[HSE06-D3(BJ)//r²SCAN+rVV10] amorphous HfO2 with 6.7 OH per nm², reaction [I]* + HfCl4 → Cl* + [I]HfCl3* at a full inhibitor layer of iodoethane (bound by EtI → C2H5* + I*; 1.7 per nm²), less one molecule per cell,, 1.19 nm² cell (remark: not checked against measurements; in the adsorbed product the ligand only bridges to the surface; one patch of a glass that a learned potential made): reaction energy from the separated reactants to the adsorbed products = -2.08 eV
[PBEsol + Landauer transport] Σ19 (532)[-111] symmetric tilt grain boundary in bcc Mo (remark: the same calculation in r2SCAN missed its lab check): resistance-area product = 0.744 fΩ m², mean electron reflection probability = 48.0 %, specific Landauer conductance (per unit area) = 0.6447 ×10¹⁵ S/m²
[PBE0-D3(BJ)] gas-phase reaction CdCl → Cd + Cl: bond dissociation energy at 298 K (as an enthalpy) = 199.9 kJ/mol, molar reaction entropy Δ_rS_m at 298 K and 1 bar = 80 J/(mol K)
[transition-state theory on rev-vdW-DF2//r²SCAN+rVV10] methylated amorphous SiO2 (a model of SiOCH), with 2.8 Si-CH3 and 1.4 OH per nm², Mo(C6H6)2 adsorbed, 1.45 nm² cell (remark: not checked against measurements; a structure isn't fully relaxed; one patch of a glass that a learned potential made; the slab may have a lower form): Arrhenius activation energy Ea,des for desorption of the intact molecule, T = 250 °C = 0.54 eV, log10 of the rate constant for non-dissociative desorption in s⁻¹ at 150 °C = 10.2, log10 of the rate constant for non-dissociative desorption in s⁻¹ at 250 °C = 11.4, log10 of the rate constant for non-dissociative desorption in s⁻¹ at 350 °C = 12.2, log10 of the rate constant for non-dissociative desorption in s⁻¹ at 450 °C = 12.8
[HSE06] B-Nb2O5 (space group C2/c), W on Nb's site: shortest W–O separation, defect charge +1 = 1.74 Å, off-centre displacement of the W atom at charge +1 = 0.05 Å, shortest W–O separation, defect charge 0 = 1.74 Å, off-centre displacement of the W atom at charge 0 = 0.08 Å, shortest W–O separation, defect charge -1 = 1.83 Å, off-centre displacement of the W atom at charge -1 = 0.12 Å
[r²SCAN ΔSCF on r²SCAN+rVV10 geometries] bare TiN(100), Cl atom (bonded to Si, and to Ti of the surface; one of 3 alike) of intact adsorbed SiHCl3, coverage 0.86 per nm² (remark: its lab check passed, but had no case like this; at best metastable, as a reacted form is lower): chlorine 2p3/2 electron binding energy below the Fermi level after calibration against a single experimental peak = 199.90 eV
[rev-vdW-DF2] SiH2Cl2 on bare NiSi(010), Miller indices referred to the Pnma cell with b as the short axis, 0.89 intact molecules per nm² (remark: not checked against measurements; may include a relaxation of the slab itself; the thin slab distorts; the surface is metastable, as it has a lower form; at best metastable, as a reacted form is lower in r2SCAN+rVV10): adsorption energy, defined as E(adsorbate/surface) − E(surface) − E(free adsorbate) = -1.35 eV
[LC-ωPBE-D3(BJ)/SMD//B3LYP-D4] splitting of Ge(OH)3-OSi(OH)3 (model cluster for the oxide of SiGe) at its Ge–O bond by HF together with H3O⁺ in aqueous medium, extra explicit H2O: 3, etchant: 1 mol/L, preassociated, mechanism: associative (remark: this method missed its lab check; the change with temperature is unreliable): log10(k_Eyring/s⁻¹) per bond at 80 °C with 1 mol/L pre-associated etchant = 5.6
[PBEsol (partly with r²SCAN force constants) + T-matrix and Boltzmann transport] AlAs (aluminum arsenide), interstitial hydrogen atom, charge state -1, free-carrier scattering neglected, defect concentration 1 × 10²⁰ cm⁻³, T = 300 K, RTA (remark: the same calculation in r2SCAN missed its lab check on dopants that give free carriers; the defect's scattering is probably a little low): phonon frequency f_50 at 50% of the accumulated κph = 1.5 THz, phonon mean free path (MFP) at which cumulative κ reaches 50% of the total = 290 nm
[PBE0-D3(BJ)//ωB97X-D3(BJ)] the gas-phase dissociative ionization e⁻ + MoCl(PMe3) → Mo(PMe3)⁺ + Cl + 2 e⁻ (remark: not checked against measurements): thermochemical threshold Eth(0 K) = 9.90 eV
[r²SCAN + a Boltzmann size-effect model] In2IrLi (space group Fm-3m), orientation-averaged, single crystal, diffuse surface scattering (p = 0) (remark: not checked against measurements; its bulk resistivity comes from a calculation that missed its lab check): thin-film resistivity at 295 K and 5 nm thickness = 18.2 μΩ cm, thin-film resistivity at 295 K and 10 nm thickness = 13.7 μΩ cm, thin-film resistivity at 295 K and 20 nm thickness = 11.3 μΩ cm, thin-film resistivity at 295 K and 50 nm thickness = 9.84 μΩ cm
[LAK on r²SCAN geometries] amorphous 5:1:3 indium-gallium-zinc oxide, O atom (bonded to 2 In and 2 Zn; to 3 In and 2 Zn without the defect; 2.70 Å from the defect) at an O vacancy holding two H (charge 0; as two H on metals; the missing O was bonded to 3 In and 1 Zn; nearest metals In at 2.0 Å, In at 2.5 Å, Zn at 2.5 Å, In at 2.7 Å and In at 2.8 Å) (remark: such values missed their lab check; a learned potential made the glass; includes a lasting rearrangement of the glass; the sign means little, as η is near 1): ¹⁷O quadrupolar coupling constant C_Q = 2.41 MHz